DFT results

formula, space group, system, theory, result
Hf3SiO8, I-42m, -, DSH, theoretical band gap 7.55 eV
HfSH2, Pmn21, on the lattice of HfSeH2, evGW@r²SCAN, theoretical smallest direct gap 1.224 eV
Rb2H2SSe, "Pm, no. 6", -, optB88-vdW, theoretical band gap 2.81 eV
GaAl2As3, "Pmn21, no. 31", -, r2SCAN, lowest optical phonon at the zone centre (negative if imaginary) 64.18 cm⁻¹; mean lattice thermal conductivity at 300 K 39.92 W/(m K); mean lattice thermal conductivity at 300 K with a single isotope of each element 40.35 W/(m K)